{"compound": "amorphous InGaZnO4 cooled from the melt at 3 K/ps", "system": "Zn atom (bonded to 4 O; 2.07 Å from the defect) at an O vacancy (charge +2; the missing O was bonded to 1 In, 1 Ga and 2 Zn; nearest metals Zn at 2.1 Å, In at 2.2 Å, Zn at 2.3 Å, Ga at 2.6 Å and Ga at 3.6 Å)", "method": "LAK on r²SCAN geometries", "remark": "such values missed their lab check; a learned potential made the glass; includes a lasting rearrangement of the glass", "C_Q(⁶⁷Zn) [MHz]": -22.3}